Calculated properties

Calculations on Zr<sub>3</sub>S<sub>2</sub>Se<sub>2</sub>Te<sub>2</sub> (space group P-3m1, No. 164) (P-3m1 order with 0% unlike pairs) with HSE06+D3(BJ) (remark: doubtful: it includes the strain energy of another functional's geometry) yield a relative energy vs. the P3m1 ordering with 33% heteroatomic pairs of -4.842 meV/atom.
With HSE06+D3(BJ), we obtain for Sn<sub>3</sub>S<sub>2</sub>Se<sub>2</sub>Te<sub>2</sub> (space group P3m1, No. 156) (P3m1 order with 0% unlike pairs) (remark: doubtful: it includes the strain energy of another functional's geometry) a relative energy vs. the P3m1 ordering with 33% heteroatomic pairs of -7.745 meV/atom.
Calculations on LiGeBiSe<sub>3</sub> (space group P3m1, No. 156) (P3m1 order with 50% unlike pairs) with PBEsol yield a relative energy vs. the P3m1 ordering with 33% heteroatomic pairs of -1.695 meV/atom.
With LAK, we obtain for InAlBAs3 (space group P3m1) (P3m1 order with 50% unlike pairs) (remark: doubtful: it includes the strain energy of another functional's geometry) a relative energy vs. the P3m1 ordering with 33% heteroatomic pairs of -33.90 meV/atom.
With OFR2, we obtain for Pt<sub>3</sub>SeS<sub>3</sub>Te<sub>2</sub> (space group P3m1, No. 156) (P3m1 order with 17% unlike pairs) (remark: doubtful: it includes the strain energy of another functional's geometry) a relative energy vs. the P3m1 ordering with 33% heteroatomic pairs of -0.456 meV/atom.
Calculations on Ga3PAsSb (space group P3m1) (P3m1 order with 8% unlike pairs) with HSE06 (remark: doubtful: it includes the strain energy of another functional's geometry) yield a relative energy vs. the P3m1 ordering with 33% heteroatomic pairs of -0.622 meV/atom.